Simulation summary

Calculations on a Se dopant on a S site (Se_S) (site 3 of 3) in Mo4S3Te5 [Cm, no. 8] (1-in-6 replacement) with MACE-MPA-0 (machine-learned potential) (remark: doubtful: it includes the strain energy of another functional's geometry) yield an energy of substitution of 0.14 eV.
Calculations on ZrSnSi2O8 [Pmmm, no. 47] with DFT (r2SCAN) yield a volume per atom of 10.3 Å3/atom.
With PET-OMAD-S (machine-learned potential), we obtain for a neutral Si antisite on the Ge site (Si_Ge) (3-fold site) in SnSi3C2Ge2 [P3m1, no. 156] (32-atom cell, chemical potentials of the pure elements) a formation energy E_f of -0.10 eV.
Calculations on Pt3CuAl4 [R3] with DFT (PBEsol) (remark: doubtful: the average over energy may be far from the value at the Fermi level itself, and can even change the other way) yield a near-Fermi-level density of states (DOS, window half-width ≈ 0.4 eV) of 0.218 states/eV per atom.